Calculated properties

Task: estimate the rev-vdW-DF2 result for the reaction CH3CH2I* → C2H5* + I* on Ru(0001) precovered with 1.3 hfac per nm² (1.59 nm² cell, hfac: hexafluoroacetylacetonate) (remark: further bonds break past the saddle).
Answer: carbon-iodine distance in the activated complex (bond being broken) 2.69 Å, modulus of the imaginary harmonic frequency of the transition structure on a rigid slab 66 cm-1, q_Bader(ads) at the TS 0.12 e and ZPE difference between transition state and initial state -0.10 eV

Q: What does rev-vdW-DF2 give for the surface reaction CH3I* → CH3* + I* over θ-CuAl2(101) (Al/Cu termination)?
A: The carbon-iodine distance in the activated complex (bond being broken) is 2.71 Å, the modulus of the imaginary harmonic frequency of the transition structure on a rigid slab is 320 cm-1, the q_Bader(ads) at the TS is -0.39 e and the ZPE difference between transition state and initial state is -0.06 eV.